First-principles data

We ran PET-OMAD-S (machine-learned potential) on CaPbS2 (#166) and found that its isotropic shear modulus μ (Hill approximation) is 33.05 GPa, its VRH Young's modulus is 82.97 GPa, its elastic stiffness constant C11 is 93.36 GPa, its elastic stiffness constant C12 is 29.90 GPa, its elastic stiffness constant C13 is 41.74 GPa and its elastic stiffness constant C33 is 96.71 GPa. We ran MEAM (force field) on FeNi4 (#71) and found that its isotropic shear modulus μ (Hill approximation) is 84.11 GPa and its VRH Young's modulus is 218.5 GPa. When MgCdZn4O6 (#156) is calculated with SevenNet-l3i5 (machine-learned potential), the isotropic shear modulus μ (Hill approximation) is 34.51 GPa, the VRH Young's modulus is 94.50 GPa, the elastic stiffness constant C11 is 167.1 GPa, the elastic stiffness constant C12 is 97.55 GPa, the elastic stiffness constant C13 is 91.20 GPa and the elastic stiffness constant C33 is 190.4 GPa. When AlGa3SbAs3 (#160) is calculated with PET-OMat-S (machine-learned potential), the isotropic shear modulus μ (Hill approximation) is 35.94 GPa, the VRH Young's modulus is 88.76 GPa, the maximum zone-centre phonon frequency ω_max of the modelled cell is 329.7 1/cm, the energy of mixing ΔE_mix (reference states: Al4SbAs3 and Ga4SbAs3, both in space group P-43m) is 0.685 meV atom⁻¹, the Poisson's ratio ν_H in the Hill approximation is 0.235 and the empirically estimated Vickers hardness is 5.427 GPa.